Computed values

[ωB97X-D3(BJ)] B(CH3)3 + SiCl2 → CH3B(CH3)SiCl2CH3 (insertion, gas phase): B-C distance (broken bond, in the product) = 3.33 Å, B-C Mayer bond order (broken bond, in the product) = 0.00, B-Si distance (new bond in the product) = 2.02 Å, B-Si Mayer bond order (new bond in the product) = 0.90, Si-C distance (new bond in the product) = 1.85 Å, Si-C Mayer bond order (new bond in the product) = 1.17
[r2SCAN with HSE06 band edges] luzonite Ga3AlAs4 (P-43m), Pt on Ga's site, an ordered alloy (remark: may be too deep): zero phonon line (electron capture at charge 0) = 0.87 eV, relaxation energy (electron capture at charge 0) = 0.17 eV, mean phonon energy (electron capture at charge 0) = 23 meV, lower bound on the Huang Rhys factor (electron capture at charge 0) = 7.2, classical barrier to nonradiative capture (electron capture at charge 0) = 0.73 eV, emission width at 300 K (electron capture at charge 0) = 0.23 eV
[HSE06] HfZrO4 (Pc, No. 7), La–Ta complex (La(Zr)–Ta(Hf)), polar orthorhombic phase, Hf and Zr in alternate (001) planes, charge -1, spin 1/2, about C1 symmetry, nucleus: O with 1 Ta at 2.05 Å, 1 Zr at 2.15 Å and 1 Hf at 2.17 Å, 2.05 Å from the atom with the most spin: principal ¹⁷O hyperfine value (smallest in size) = -3.51 MHz, principal ¹⁷O hyperfine value (middle in size) = 7.16 MHz, principal ¹⁷O hyperfine value (largest in size) = 8.13 MHz, core-polarization part of the isotropic ¹⁷O hyperfine coupling = 0.94 MHz
[HSE06 on r2SCAN geometries] amorphous Ga-Zn oxide (Ga:Zn = 1:1), Ga atom (bonded to 4 O at 1.81 to 1.87 Å) (the highest in coupling of 3 such), defect-free, quenched sample 8 (remark: such values missed their lab check; a learned potential made the glass): quadrupole coupling C_Q of ⁷¹Ga = 15.4 MHz
[PBE0-D3(BJ)/SMD//B3LYP-D4] aqueous Al-N scission with the HF/H3O⁺ pair as the etchant (AlCl2(H2O)-NHAl(OH)2(H2O) cluster for AlN), microsolvated by 3 additional H2O, c(preassociated etchant) = 1 mol/L, entering ligand first adds to the metal center (remark: this method missed its lab check; the change with temperature is unreliable; the metal has fewer neighbors than in many solids, so may react far more easily than its film; the metal may hold too few waters; ωB97M-V's barriers on metals are below measured ones; forms with a further bridge, which can be much lower, were left out): log10 of the Eyring rate per bond in s⁻¹ (80 °C, 1 mol/L of preassociated etchant) = 5.0
[r2SCAN] amorphous InGaZnO_x (In/Ga/Zn molar ratio 2/1/3), Zn atom (bonded to 4 O; 3.90 Å from the defect) at interstitial H (charge +1; as a hydroxyl; nearest metals Ga at 2.5 Å, In at 2.5 Å, Ga at 2.8 Å, Zn at 2.9 Å and In at 2.9 Å) (remark: such values missed their lab check; a learned potential made the glass): quadrupole coupling C_Q of ⁶⁷Zn = 36.3 MHz, field-gradient asymmetry η = 0.40
[r2SCAN ΔSCF on r2SCAN+rVV10 geometries] clean C54 TiSi2(001) surface, O atom (bonded to C, and to Ti of the surface) of intact adsorbed Mo(CO)6, adsorbed at a surface density of 0.64 × 10¹⁴ per cm² (remark: not checked against measurements; the thin slab distorts; the surface is metastable, as it has a lower form; at best metastable, as a reacted form is lower): core-level O 1s binding-energy shift (relative to O bonded to C in gaseous hexacarbonylmolybdenum, after adding the adsorbate-free surface's work function) = -3.65 eV, initial-state part of the O 1s shift (relative to O bonded to C in gaseous hexacarbonylmolybdenum, after adding the adsorbate-free surface's work function) = -1.06 eV, final-state (screening) part of the O 1s shift (relative to O bonded to C in gaseous hexacarbonylmolybdenum, after adding the adsorbate-free surface's work function) = -2.59 eV
[r2SCAN+rVV10//rev-vdW-DF2] NiCp2 adsorbed on Ni/Si-terminated NiSi(111) precovered with 5.2 CH3 per nm², 1.54 nm² cell (remark: the same calculation in rev-vdW-DF2 missed its lab check on clean surfaces): adsorption energy (negative if bound) = -0.38 eV, change in adsorption energy from the clean surface (positive if weaker) = 1.39 eV
[RPBE//r2SCAN+rVV10] F/Au(111) with 27.5 F atoms nm⁻² adsorbed on the originally clean surface, reaction HF(g) → F(surface) + 1/2 H2(g), A = 0.87 nm² per surface cell (remark: r2SCAN+rVV10 missed its lab check; a rebuilt layer, which a real surface needn't reach): mean reaction energy (from zero up to this coverage) = 1.41 eV
[BEEF-vdW on rev-vdW-DF2 geometries] clean TiN(100), ordered monolayer of the sulfonic acid C4H10O3S (R-SO3H → RSO3* + ½ H2, R = butyl), coverage 3.2 molecules nm⁻², 2 per surface cell (remark: this kind of calculation missed its lab check; such changes were mostly too negative): change in work function on coating = 0.98 eV
[r2SCAN] a-In-Ga-O (cation ratio In:Ga = 2:1), O atom (bonded to 2 In and 1 Ga; 2.89 Å from the defect) at an O vacancy holding two H (charge 0; as two H on metals; the missing O was bonded to 1 In and 2 Ga; nearest metals Ga at 1.9 Å, Ga at 2.0 Å, In at 2.5 Å, In at 3.1 Å and In at 3.3 Å) (remark: not checked against measurements; a learned potential made the glass; with the core hole its sign may differ): initial-state O 1s binding-energy shift (relative to its element's mean in the defect-free film) = 0.20 eV, initial-state O 1s binding-energy shift (relative to the same atom without the defect) = 0.00 eV
[r2SCAN on HSE06 geometries] HfSiO4 (I41/amd), vacancy of Si, charge +2, spin 2, about Cs symmetry, nucleus: O with 1 Si at 1.63 Å and 2 Hf at 2.13 to 2.32 Å, 2.2 Å from the atom with the most spin (remark: a lower, rearranged state exists; the state is in doubt; the sign means little, as η is near 1): quadrupole coupling eQVzz/h of ¹⁷O = 3.82 MHz
[optB88-vdW//rev-vdW-DF2] AlI2* + CuI* → AlI3* + Cu* on Al/Cu-terminated θ-CuAl2(101) (remark: this method puts whole depositions too far uphill): reaction energy (each species adsorbed separately) = -0.04 eV
[HISS] wurtzite GaN (P6_3mc, No. 186), B–Li complex (B(Ga)–Li(Ga)), total magnetization (μB): 1 for q = +1, 0 for q = 0, metastable minimum for q = +1 (remark: the same atoms are lower as another defect; such values missed their lab check): relaxation energy (charge +1, from the geometry of charge 0) = 0.78 eV, Huang Rhys factor (charge +1, from the geometry of charge 0) = 18, effective phonon energy (charge +1, along the +1/0 configuration coordinate) = 38 meV, relaxation energy (charge 0, from the geometry of charge +1) = 0.92 eV, Huang Rhys factor (charge 0, from the geometry of charge +1) = 19, effective phonon energy (charge 0, along the +1/0 configuration coordinate) = 46 meV
[HISS] F on O's site in amorphous In-Ga oxide (In:Ga = 1:2), at an O site originally bonded to Ga at 1.89 Å, Ga at 2.10 Å, In at 2.21 Å, In at 2.24 Å (remark: a learned potential made the glass; not checked against measurements; one site in one model; may include the glass's own relaxation): Fermi level, counted upwards from the conduction band minimum, at which the ion takes two electrons and parts into a neutral O vacancy and a distant ion (charge +1) = 0.23 eV
[r2SCAN] a-In-Zn-O (cation ratio In:Zn = 1:3), O atom (bonded to 2 In and 2 Zn; 2.89 Å from the defect) at an O vacancy holding one H (charge +1; as H on metal; the missing O was bonded to 1 In and 3 Zn; nearest metals Zn at 1.7 Å, Zn at 2.2 Å, In at 2.2 Å, Zn at 2.5 Å and Zn at 3.2 Å) (remark: such values missed their lab check; a learned potential made the glass): quadrupole coupling C_Q of ¹⁷O = -2.91 MHz, field-gradient asymmetry η = 0.14
[RPBE on rescaled r2SCAN geometries] tetragonal Al3Ti (I4/mmm, No. 139), suspended (101)-oriented film, 2.88 nm in thickness,, Al3Ti-type (D022), 33 atomic planes, Al termination on both sides, truncated 0.87 Å above the next Al layer (remark: not checked against measurements): excess energy over the bulk crystal (0 K, surplus atoms referred to Al metal) = 0.099 eV/atom, excess energy per nominal surface area (0 K, surplus atoms referred to Al metal) = 1.42 J/m²
[RPBE//rev-vdW-DF2] the reaction 5 Mo((CH3)3CN)2(N(CH3)2)2(g) + 3/2 Si2Cl6(g) → Mo5Si3(s) + 10 CH3C(CH2)CH3(g) + 10 CH3NCH2(g) + 11/2 H2(g) + 5 N2(g) + 9 HCl(g) (remark: this method missed its lab check, putting depositions too far uphill): electronic reaction energy = 16.00 eV, reaction free energy with each gas at 1 bar (200 °C) = -11.16 eV, reaction free energy with each gas at 1 bar (300 °C) = -16.02 eV, reaction free energy with each gas at 1 bar (400 °C) = -20.89 eV
[r2SCAN] amorphous InGaZnO_x (In/Ga/Zn molar ratio 1/4/1), Ga atom (bonded to 4 O; 3.73 Å from the defect) at an O vacancy (charge +2; the missing O was bonded to 1 In, 2 Ga and 1 Zn; nearest metals Ga at 1.9 Å, Zn at 2.2 Å, In at 2.3 Å, Ga at 2.4 Å and Ga at 3.5 Å) (remark: such values missed their lab check; a learned potential made the glass; includes a lasting rearrangement of the glass): quadrupole coupling C_Q of ⁷¹Ga = -19.0 MHz, field-gradient asymmetry η = 0.84
[HSE06] Ga3AlP4 (P-43m), Si on P's site, an ordered alloy (remark: not converged with the cell's size; not checked against measurements): zero phonon line (electron capture at charge 0) = 2.03 eV, relaxation energy (electron capture at charge 0) = 0.30 eV, mean phonon energy (electron capture at charge 0) = 42 meV, lower bound on the Huang Rhys factor (electron capture at charge 0) = 7.2, classical barrier to nonradiative capture (electron capture at charge 0) = 2.47 eV, emission peak if radiative (electron capture at charge 0) = 1.73 eV
[r2SCAN] a-In-Zn-O (cation ratio In:Zn = 2:1), In atom (with a share of the trapped electrons; neighbours O at 2.07, 2.11 and 2.15 Å; nearest metal In at 2.94 Å; 3.76 Å from the defect) at an O vacancy holding one H (charge -1; as H on metal; the missing O was bonded to 3 In and 1 Zn; nearest metals In at 1.8 Å, In at 2.3 Å, Zn at 2.7 Å, In at 3.7 Å and In at 3.8 Å) (remark: not checked against measurements; a learned potential made the glass; it may ionize in a larger cell; metals trap two of the electrons, and in HSE06 such forms are almost never as stable as charge +1; without the cell's charged background, about 0.2 eV higher per unit of positive charge; with the core hole its sign may differ): initial-state In 1s binding-energy shift (relative to its element's mean in the defect-free film) = 0.31 eV, initial-state In 1s binding-energy shift (relative to the same atom without the defect) = 0.72 eV
[RPBE] Ag self-diffusion in bulk fcc Ag (remark: the same calculation in r2SCAN missed its lab check): migration barrier of the Ag vacancy = 0.52 eV, migration barrier of the Ag self-interstitial = 0.07 eV
[HISS] O vacancy with added 2 F near the interface of SiO2 on Si(001) (model 2), 1.4 Å into the a-SiO2 from interface 1 (remark: one site in one model; not checked against measurements): passivation reaction energy (negative if exothermic) exchanging atoms with F2 molecules (Fermi level at mid-gap of Si) = -9.05 eV, passivation reaction energy (negative if exothermic) from 2 HF, releasing H2 (Fermi level at mid-gap of Si) = -2.97 eV
[r2SCAN+rVV10] layered hexagonal polymorph of AlN (kept unbuckled) containing 4.17% zinc in its cation sublattice and 4.17% oxygen in its anion sublattice, unstressed, disorder represented by a single Al46Zn2N46O2 quasirandom cell (remark: not checked against measurements): energy relative to the wurtzite phase = 220.7 meV per formula unit
[r2SCAN ΔSCF] a-In-Zn-O (cation ratio In:Zn = 1:5), hydroxyl's O at interstitial H (charge +1) (remark: a learned potential made the glass; some sites include a lasting rearrangement of the glass): scatter (1σ) of the core-level O 1s binding-energy shift (over 27 sites) = 0.38 eV
[HSE06 on r2SCAN+rVV10 geometries] tetragonal (P42/nmc) ZrO2 with Ga on 6.25% of the cation sites and compensating vacancies on 1.56% of the O sites, clamped to the polar phase's (111) plane at -2% biaxial strain, in its own lowest orientation, one quasi-random Zr30Ga2O63 cell (remark: the same calculation in r2SCAN+rVV10 missed its lab check): energy relative to the antipolar Pbca film = -34.4 meV per formula unit
[HSE06] beta-Si3N4, Pd atom occupying a Si lattice site, charge -2, spin 1, about Cs symmetry, nucleus: N with 2 Si at 1.66 Å and 1 Pd at 2.05 Å, 2.05 Å from the atom with the most spin: net p spin on the atom (in its PAW sphere) = 0.100 electrons
[r2SCAN on HSE06 geometries] MgO (Fm-3m), Al on Mg's site next to interstitial H, charge +1, spin 1/2, about Cs symmetry, nucleus: Al with 6 O at 1.89 to 1.99 Å, part of the defect, 3.5 Å from the atom with the most spin (remark: this charge is never the stable one; the isotropic part lacks core polarization): isotropic ²⁷Al hyperfine coupling a = 10.2 MHz, axial ²⁷Al hyperfine coupling b (A∥ = a + 2b) = 1.06 MHz
[HSE06] 2H-MoS2 (P63/mmc), interstitial H, net spin 1 μB at charge 0 and 0 μB at charge -1 (remark: such values missed their lab check): emission width at 0 K (hole capture at charge -1) = 0.10 eV
[DD-PBE0 on HSE06 geometries] alpha-Al2O3 (R-3c, No. 167), La–O complex (La(Al)–O(i)), charge +2, spin 1, about C1 symmetry, nucleus: O with 4 Al at 1.86 to 2.02 Å, 4.81 Å from the atom with the most spin: isotropic ¹⁷O hyperfine coupling a = -10.5 MHz, axial ¹⁷O hyperfine coupling b (A∥ = a + 2b) = -7.49 MHz, quadrupole coupling eQVzz/h of ¹⁷O = 1.93 MHz, net spin on the atom (in its Voronoi cell) = 0.082 electrons
[LAK on r2SCAN geometries] amorphous InGaZnO_x (In/Ga/Zn molar ratio 10/1/1), O atom (bonded to 4 In; 2.47 Å from the defect) at interstitial H (charge +1; as a hydroxyl; nearest metals In at 2.5 Å, In at 2.6 Å, In at 2.6 Å, In at 2.8 Å and In at 3.1 Å) (remark: such values missed their lab check; a learned potential made the glass; includes a lasting rearrangement of the glass): quadrupole coupling C_Q of ¹⁷O = 3.20 MHz
[HSE06] oxygen vacancy near the a-Al2O3/a-SiO2 interface, 0.5 Å into the a-SiO2 from interface 1 (remark: one site in one model; a metastable level; this method missed its lab check): transition level above valence band of amorphous Al2O3 (+1/0) = 1.44 eV